Simulation summary

crystal, space group, case, functional, remark, result
clean Ru(0001), -, "band of the twist of NH2 bonded to two Ru (one mode per cell) at the reacting site before the step NH2* → NH* + H* (earlier: NH2 is adsorbed alone), lateral cell size 1.0 nm²", r2SCAN+rVV10, such values missed their lab check in r2SCAN+rVV10, harmonic frequency ω 617 cm⁻¹; vibrational wavenumber in the harmonic approximation with hydrogen exchanged for deuterium 439 cm⁻¹
gas-phase dissociative electron attachment e⁻ + Ru(NH2)(hfac)(CO)2 → Ru(hfac)(CO)2 + NH2⁻, -, hfac: hexafluoroacetylacetonato, PBE0-D3(BJ)//ωB97X-D3(BJ), not checked against measurements, thermodynamic energy threshold E_thr at 0 K 1.57 eV
MoP, "P-6m2, #187", "vacancy-assisted Ca migration, Mo-site substitutional–vacancy pair, vacancy also on the Mo site", PBEsol on r2SCAN geometries, not checked against measurements; a structure wasn't relaxed in its final electronic state, binding energy of the solute–vacancy pair (positive values mean binding) 0.25 eV
one sulfur atom introduced into the amorphous Ta2N structure, -, "in one cell, at the highest saddle of the easiest endless path, with nearby atoms Ta 2.23, Ta 2.26, Ta 2.30, Ta 2.53, Ta 2.68 Å away, without zero-point energy", PBEsol on rescaled r2SCAN geometries, not checked against measurements; for H in metallic glasses such barriers are mostly above the measured ones; a learned potential made the glass, overall activation barrier per atom for permeation from triplet S2 in the gas phase 1.07 eV
Ru2Al3, I4/mmm, "free-standing 2.14 nm thick (001) film, 15 atomic layers, both faces Al-terminated and cut 1.26 Å above the next Ru layer", DFT (r2SCAN), -, density of states at the Fermi level 0.206 states/(eV atom)
clean Co(0001), -, "band of the bend of CH bonded to two C (the 2nd highest in wavenumber of 3 such; one mode per cell) at the reacting site after the step aniline → NHPh* + H* (aniline dissociates at a bond to H), lateral cell size 0.8 nm²", r2SCAN+rVV10, such values missed their lab check in r2SCAN+rVV10; the product may have lower forms, harmonic frequency ω 885 cm⁻¹
polar orthorhombic HfO2, "Pca2_1, #29", "nearest-neighbor F_O–Al_Hf pair, charge +1, spin 1/2, on the O site with 3 Hf at a mean 2.10 Å, about C1 symmetry, nucleus: Hf with 7 O at 2.08 to 2.24 Å, 3.6 Å from the atom with the most spin", hybrid DFT (HSE06), "a lower, rearranged state exists; the electron may be partly the host's own; the isotropic part lacks core polarization", ¹⁷⁷Hf A-tensor eigenvalue of smallest magnitude -8.66 MHz; principal component of A(¹⁷⁷Hf) with the second-largest magnitude -9.30 MHz; ¹⁷⁷Hf HFC principal value A_ii (greatest in magnitude) -9.72 MHz
fluorite CaF2, -, "nearest-neighbor H_i–Na_Ca pair, charge 0, atom: F with 1 H at 1.13 Å, 1 F at 2.26 Å, 3 Ca at 2.48 to 2.52 Å and 1 Na at 2.54 Å, 1.1 Å from the defect", DFT (r2SCAN), -, net Bader charge on F in the ground state -0.81 e; change in F Bader charge relative to the perfect crystal 0.04 e